Calculated properties

According to the RPA on formation and cohesion (on PBEsol's orbitals), SrLiAs (Pnma) has a ΔE_f^RPA of -1.16 eV atom⁻¹ and a RPA cohesive energy of 3.09 eV atom⁻¹.
At the r²SCAN+U+rVV10 level, MnCuK2Cl6 (Cmc2_1) shows a magnetic moment per atom of 0.40 μB per atom.
At the DFT (r2SCAN) level, PdRb2Br4 (C2/m) shows a magnetic moment per atom of 0.00 μB per atom.
At the DFT (r2SCAN) level, Ni2V (Fd-3m) shows a bulk modulus of 193 GPa.
According to DFT-PBE, Fe2MnP2 (I4/mmm) has a magnetic moment per atom of 0.73 μB per atom.
At the DFT-PBE level, PtNiCl6 (R-3) shows a formation energy of -0.46 eV atom⁻¹.
According to hybrid DFT (HSE06), CuRbO (Cmcm) has a calculated minimum vertical gap between the valence and conduction bands of 2.45 eV, a crystal density of 3.76 g/cm^3 and a formation energy ΔE_cp relative to the most competing phases of -52 meV per atom.
At the GW (G0W0 from r²SCAN) level, BeZnS2 (Cm) (start: r²SCAN) shows a calculated VBM–CBM gap of 5.11 eV.
At the DFT (r2SCAN) level, LaRh2Te2 (P4/nmm) shows a magnetic moment per atom of 0.00 μB per atom.
At the hybrid DFT (HSE06) level, NaSrLaBr6 (P3) shows a calculated VBM–CBM gap of 5.12 eV.
At the DFT (LDA) level, Na4Mo3S8 (R3m) shows a crystal density of 4.05 g/cm^3.
According to DFT (r2SCAN), CdNiC4N4 (Immm) has a crystal density of 2.66 g/cm^3, a formation energy ΔE_cp relative to the most competing phases of 270 meV per atom and a cohesive energy per atom of 5.29 eV atom⁻¹.
At the r²SCAN+U level, NaFePt2O6 (P21/m) shows a formation energy of -1.11 eV atom⁻¹.
At the DFT (r2SCAN) level, PrMgCu2 (R-3m) (remark: 4f moments left out) shows a magnetic moment per atom of 0.00 μB per atom.
At the hybrid DFT (HSE06) level, TaCrEu2O6 (Fm-3m) shows a formation energy of -2.95 eV atom⁻¹.
According to DFT (r2SCAN), beta-LiAsSe2 has a Se Bader charge of -0.72 e.
At the hybrid DFT (HSE06) level, BiSrAgTe3 (Cmcm) shows a calculated minimum vertical gap between the valence and conduction bands of 1.67 eV.
According to hybrid DFT (HSE06), IrBiS (Pca2_1) has a calculated minimum vertical gap between the valence and conduction bands of 1.59 eV.
At the DFT (r2SCAN) level, CrMn2O6 (P4_2/mnm) shows a mean atomic volume of 9.2 Å³ per atom.
At the hybrid DFT (HSE06) level, HgAgF3 (R3c) shows a calculated VBM–CBM gap of 1.65 eV.
According to DFT-PBE, MgLi8Ge (Pmm2) has a formation energy of -0.14 eV atom⁻¹.
According to DFT (r2SCAN), CuLi2F4 (P2/c) has a calculated minimum vertical gap between the valence and conduction bands of 1.36 eV.
At the hybrid DFT (HSE06) level, NaHg2O2I (Cccm) shows a calculated minimum vertical gap between the valence and conduction bands of 3.45 eV.
At the DFT (r2SCAN) level, NiFe4 (R-3m) shows a formation energy of -0.04 eV atom⁻¹.
According to hybrid DFT (HSE06), ZrCs2F6 (P-3m1) has a formation energy of -3.57 eV atom⁻¹.
According to hybrid DFT (HSE06), RhBi2S4Br (C2/m) has a calculated VBM–CBM gap of 1.45 eV.
According to DFT (r2SCAN), OsWV2 (Fm-3m) has a magnetic moment per atom of 0.00 μB per atom.
At the DFT (r2SCAN) level, OsScBa2O6 (R-3m) shows a formation energy of -2.75 eV atom⁻¹.
At the DFT (r2SCAN) level, UNa2O4 (Cmmm) shows a formation energy of -2.76 eV atom⁻¹. Experiment gives UNa2O4 (phase not stated) a formation enthalpy of -1862 kJ/mol (298 K).
At the r²SCAN+rVV10 level, Cr2S3 (Pnma) shows a magnetic moment per atom of 0.00 μB per atom.
At the DFT (r2SCAN) level, NaYC2N4 (C2/m) shows a bulk modulus of 55 GPa.
According to DFT (r2SCAN), SnZr2Si3O12 (I4_1/amd) has a formation energy of -3.05 eV atom⁻¹.